Q: What does a dielectric-dependent hybrid + spin-orbit coupling give for the BaTiO<sub>3</sub>/SrTi<sub>0.25</sub>Hf<sub>0.75</sub>O<sub>3</sub> interface (substrate: KTaO<sub>3</sub>(001))?
A: The valence-band offset (BaTiO3 minus SrTi0.25Hf0.75O3) is 0.528 eV, the calculated band gap of BaTiO<sub>3</sub> is 3.20 eV and the calculated band gap of SrTi0.25Hf0.75O3 is 4.92 eV.